Simulation summary

crystal	system	functional	remark	total electron-impact ionization cross section at 50 eV [Å²]	total electron-impact ionization cross section at 70 eV [Å²]	total electron-impact ionization cross section at 100 eV [Å²]	total electron-impact ionization cross section at 200 eV [Å²]	total electron-impact ionization cross section at 500 eV [Å²]	total electron-impact ionization cross section at 1000 eV [Å²]
gaseous Ru(CO)4(SMe2)	name: tetracarbonyl(dimethyl sulfide)ruthenium	binary-encounter-Bethe (BEB) theory on G0W0 levels//ωB97X-D3(BJ)	not checked against measurements	26.1	28.1	27.9	22.9	13.8	8.47